Relaxed structures from a DFT study of these cases, among others:
- the reaction HCl(g) → HCl(surface, split or whole) on initially bare monoclinic ZrO2(-111), after adsorbing 0.8 HCl per nm²
- the reaction HCl(g) → HCl(surface, split or whole) on initially bare monoclinic ZrO2(-111), after adsorbing 1.5 HCl per nm²
- the removal of one surface atom as H2O(g) on initially bare monoclinic ZrO2(-111), after adsorbing 1.5 HCl per nm²
- the reaction HCl(g) → HCl(surface, split or whole) on initially bare monoclinic ZrO2(-111), after adsorbing 3.0 HCl per nm²
- the removal of one surface atom as H2O(g) on initially bare monoclinic ZrO2(-111), after adsorbing 3.0 HCl per nm²
- the reaction HCl(g) → HCl(surface, split or whole) on initially bare monoclinic ZrO2(-111), after adsorbing 5.3 HCl per nm²
- the removal of one surface atom as ZrCl4(g) on initially bare monoclinic ZrO2(-111), after adsorbing 5.3 HCl per nm²
- the removal of one surface atom as H2O(g) on initially bare monoclinic ZrO2(-111), after adsorbing 5.3 HCl per nm²

They can include metastable forms and reference structures, such as a clean host or a free molecule. Learned potentials proposed many of the starting structures, and made any amorphous part.

The surface at one coverage (Cl14H14O72Zr36), relaxed in r2SCAN+rVV10 with the first 36 atoms held:
136
Lattice="11.9703 0 0 -4.9808 11.1149 0 0 0 28" pbc="T T F"
O 8.003 3.232 2
O 2.352 6.937 2
O -3.298 10.642 2
O 10.682 0.442 2.446
O 5.031 4.147 2.446
O -0.619 7.852 2.446
O 4.436 0.532 2.537
O -1.214 4.237 2.537
O 5.106 7.942 2.537
O 8.232 0.659 2.926
Zr 9.528 2.347 2.899
O 2.582 4.364 2.926
Zr 3.877 6.052 2.899
O -3.069 8.069 2.926
Zr -1.773 9.757 2.899
O 1.8 2.027 3.142
O 8.12 5.732 3.142
O 2.47 9.437 3.142
Zr 3.832 2.599 3.155
Zr -1.819 6.304 3.155
Zr 4.501 10.009 3.155
Zr 6.307 0.128 3.431
Zr 0.589 0.353 3.428
Zr 0.657 3.833 3.431
Zr 6.909 4.058 3.428
Zr 6.976 7.538 3.431
Zr 1.258 7.763 3.428
O 5.876 2.143 3.948
O 0.226 5.848 3.948
O 6.546 9.553 3.948
O -0.562 2.257 4.149
O 5.758 5.962 4.149
O 0.108 9.667 4.149
O 8.593 3.098 4.498
O 2.943 6.803 4.498
O -2.708 10.508 4.498
O 3.761 2.941 5.122
O -1.886 6.653 5.139
O 4.432 10.373 5.132
O 6.687 0.202 5.513
O 1.035 3.903 5.521
O 7.371 7.591 5.519
O 0.244 0.313 5.734
O 6.578 4.028 5.738
O 0.921 7.737 5.735
Zr 5.546 2.071 6.055
Zr -0.121 5.785 6.066
Zr 6.216 9.484 6.063
O 4.931 7.88 6.227
O 4.258 0.46 6.275
Zr -0.274 2.306 6.317
O -1.388 4.159 6.268
Zr 6.046 6.014 6.309
Zr 0.399 9.728 6.321
Zr 8.611 3.549 6.502
O 4.093 5.451 6.545
Zr 2.959 7.299 6.463
Zr -2.697 10.947 6.493
O 9.753 1.732 6.568
O -1.545 9.127 6.574
Zr 2.813 3.871 6.736
Zr 8.464 0.167 6.767
Zr -2.83 7.562 6.785
O 1.796 1.847 7.061
O 8.141 5.563 7.109
O 2.468 9.321 7.068
O 7.305 1.982 7.269
O 1.667 5.705 7.27
O -4.001 9.383 7.269
O 4.542 2.995 7.589
O -1.097 6.639 7.645
O 5.223 10.387 7.631
O -0.252 2.71 8.431
O 6.128 6.479 8.374
O 0.434 10.15 8.413
O 3.28 7.36 8.584
O 8.939 3.547 8.708
O -2.389 10.945 8.688
O 2.392 3.747 8.82
O 8.169 0.105 8.904
O -3.124 7.524 8.909
Zr 1.495 1.715 9.157
Zr 7.817 5.445 9.193
Zr 2.173 9.151 9.188
Zr 2.066 5.756 9.413
O 0.902 7.574 9.369
O 6.554 3.881 9.487
O 0.223 0.142 9.585
O 5.699 1.482 9.613
Zr 7.63 2.049 9.558
Zr 4.515 3.341 9.589
O 6.344 8.837 9.635
Zr -3.696 9.428 9.563
Zr -1.058 6.992 9.703
Zr 5.212 10.636 9.665
O 0.138 5.186 9.843
O 4.107 5.311 9.802
Zr 4.375 0.005 9.92
Zr 4.955 7.28 9.878
Zr -1.263 3.694 9.971
O 3.295 1.754 10.098
O -2.347 5.456 10.122
O 3.97 9.116 10.203
O 9.771 1.667 10.296
O -1.506 9.104 10.29
H 9.754 1.55 11.268
H -1.547 8.992 11.262
Cl 0.718 2.609 11.392
Cl 6.699 6.247 11.429
Cl 1.277 10.035 11.367
Cl 2.843 6.84 11.717
Cl 7.386 2.039 12.01
Cl -3.755 9.155 12.005
Cl 4.286 3.525 12.345
Cl -0.695 7.105 12.264
Cl 10.027 3.904 12.443
Cl 5.361 10.803 12.383
H 4.061 2.179 12.501
Cl 3.701 0.341 12.569
H 0.072 5.51 13.127
H 0.21 0.048 13.27
H 1.806 0.387 13.369
O 0.747 4.96 13.646
H 3.822 10.629 13.678
H 9.122 2.808 13.837
O 0.945 0.344 13.879
H 2.428 7.491 13.866
H 0.341 4.175 14.159
H 0.683 1.236 14.312
H 1.221 5.575 14.262
Cl 3.017 10.749 14.728
H 8.728 1.521 14.767
O 9.11 2.444 14.774
H 10.104 2.436 15.046
Cl 2.192 7.195 15.11
Cl -0.014 2.679 15.31

The surface at one coverage (Cl14H14O72Zr36), relaxed in r2SCAN+rVV10 with the first 36 atoms held:
136
Lattice="11.9703 0 0 -4.9808 11.1149 0 0 0 28" pbc="T T F"
O 8.003 3.232 2
O 2.352 6.937 2
O -3.298 10.642 2
O 10.682 0.442 2.446
O 5.031 4.147 2.446
O -0.619 7.852 2.446
O 4.436 0.532 2.537
O -1.214 4.237 2.537
O 5.106 7.942 2.537
O 8.232 0.659 2.926
Zr 9.528 2.347 2.899
O 2.582 4.364 2.926
Zr 3.877 6.052 2.899
O -3.069 8.069 2.926
Zr -1.773 9.757 2.899
O 1.8 2.027 3.142
O 8.12 5.732 3.142
O 2.47 9.437 3.142
Zr 3.832 2.599 3.155
Zr -1.819 6.304 3.155
Zr 4.501 10.009 3.155
Zr 6.307 0.128 3.431
Zr 0.589 0.353 3.428
Zr 0.657 3.833 3.431
Zr 6.909 4.058 3.428
Zr 6.976 7.538 3.431
Zr 1.258 7.763 3.428
O 5.876 2.143 3.948
O 0.226 5.848 3.948
O 6.546 9.553 3.948
O -0.562 2.257 4.149
O 5.758 5.962 4.149
O 0.108 9.667 4.149
O 8.593 3.098 4.498
O 2.943 6.803 4.498
O -2.708 10.508 4.498
O 3.762 2.942 5.122
O -1.886 6.654 5.137
O 4.432 10.376 5.133
O 6.688 0.201 5.514
O 1.035 3.902 5.52
O 7.369 7.592 5.519
O 0.244 0.315 5.735
O 6.578 4.027 5.738
O 0.921 7.739 5.734
Zr 5.549 2.069 6.056
Zr -0.119 5.784 6.062
Zr 6.212 9.486 6.066
O 4.93 7.88 6.226
O 4.258 0.46 6.273
Zr -0.274 2.307 6.319
O -1.387 4.159 6.269
Zr 6.046 6.013 6.305
Zr 0.4 9.729 6.32
Zr 8.611 3.547 6.504
O 4.094 5.451 6.547
Zr 2.958 7.298 6.463
Zr -2.697 10.949 6.492
O 9.755 1.731 6.57
O -1.545 9.127 6.575
Zr 2.814 3.871 6.735
Zr 8.467 0.166 6.774
Zr -2.834 7.566 6.779
O 1.798 1.848 7.062
O 8.14 5.563 7.106
O 2.471 9.32 7.071
O 7.308 1.979 7.272
O 1.665 5.705 7.263
O -4.002 9.386 7.266
O 4.545 2.994 7.588
O -1.1 6.639 7.64
O 5.222 10.385 7.638
O -0.247 2.713 8.433
O 6.129 6.484 8.372
O 0.438 10.156 8.41
O 3.279 7.355 8.587
O 8.942 3.549 8.71
O -2.391 10.947 8.687
O 2.395 3.75 8.818
O 8.173 0.101 8.918
O -3.126 7.526 8.901
Zr 1.495 1.716 9.157
Zr 7.819 5.447 9.19
Zr 2.175 9.151 9.19
Zr 2.067 5.755 9.413
O 0.898 7.579 9.363
O 6.558 3.881 9.484
O 0.221 0.145 9.595
O 5.705 1.484 9.621
Zr 7.636 2.051 9.572
Zr 4.52 3.341 9.587
O 6.343 8.835 9.635
Zr -3.697 9.432 9.559
Zr -1.061 6.996 9.681
Zr 5.209 10.627 9.684
O 0.134 5.198 9.845
O 4.116 5.309 9.804
Zr 4.379 0.007 9.918
Zr 4.96 7.271 9.877
Zr -1.263 3.7 9.975
O 3.299 1.755 10.093
O -2.348 5.465 10.119
O 3.966 9.094 10.221
O 9.781 1.67 10.299
O -1.505 9.105 10.277
H 9.769 1.553 11.272
H -1.543 8.996 11.251
Cl 0.749 2.637 11.397
Cl 6.697 6.242 11.428
Cl 1.278 10.032 11.364
Cl 2.741 6.764 11.737
Cl 7.403 2.056 12.019
Cl -3.751 9.138 12
Cl -0.759 7.133 12.286
Cl 4.279 3.51 12.361
Cl 10.066 3.917 12.431
Cl 5.358 10.801 12.376
H 4.051 2.154 12.507
Cl 3.711 0.336 12.56
H 1.697 5.189 13.217
H 0.199 5.772 13.247
H 0.203 0.036 13.277
H 1.803 0.328 13.362
H -2.67 6.681 13.671
H 3.778 10.662 13.739
O 0.898 5.252 13.777
O 0.947 0.325 13.877
H 9.2 2.908 13.914
H 0.578 4.339 14.125
H 0.727 1.252 14.266
Cl 8.634 6.386 14.738
H 8.866 1.602 14.84
O 9.246 2.527 14.842
Cl 3.036 10.863 14.81
H 10.251 2.528 15.048
Cl 0.174 2.79 15.158
